Task: estimate the r2SCAN meta-GGA result for a (0001) slab of BOsPt₃ (R-3m).
Answer: surface energy γ 1.57 J/m^2

Task: estimate the VASP (PBEsol with hybrid band edges) result for GaAs, doped with 10^18.5 cm⁻³ Be, grown at 900 °C with anion share 0.56 (remark: in holes, at the solubility limit).
Answer: common logarithm of the doping limit per cubic centimetre 20.16

Q: What does r2SCAN meta-GGA give for B₂HIr₂K (P4/mmm)?
A: The calculated energy band gap is 0.00 eV.

Q: What does r2SCAN meta-GGA give for InO₆Y₃ (R3) (spin-unpolarized)?
A: The volumetric mass density is 5.47 g/cm3 and the cohesive energy per atom is 6.52 eV/atom.

Task: estimate the r2SCAN+rVV10, averaged at 300 K result for Cl₂F₂InRb (P4/mmm).
Answer: average effective mass of holes 1.39 m0

Q: What does our DFT code (PBE-D4) give for MOF-74(Mg) with 1 out of 6 Mg atoms replaced by Ni and Cl on the aromatic rings?
A: The Eb(PH₃) is 107 kJ mol⁻¹, the density (calc.) is 1.21 g/cm3, the maximum diameter of a sphere that can be included is 9.43 Å and the pore limiting diameter is 8.0 Å.

Task: estimate the r2SCAN+rVV10 result for CsInO₂ (P6₃/mmc).
Answer: heat of formation -1.73 eV/atom

Q: What does r2SCAN meta-GGA give for Ge₂ThY₂ (P4/mbm)?
A: The volumetric mass density is 7.22 g/cm3, the cohesive energy per atom is 5.16 eV/atom and the electronic density of states at the Fermi level N(EF) is 0.445 per eV per atom.